crystal	system	theory	remark	thermodynamic charge transition level ε(+3/+1) referenced to the ZnO valence band maximum [eV]
an O vacancy with added H near the interface of amorphous Al2O3 on ZnO(11-20)	0.5 Å into the amorphous Al2O3 from interface 1	TASK	one site in one model; the passivant doesn't stay bonded at the defect; its depth differs with its charge; the same calculation in HSE06 missed its lab check	1.66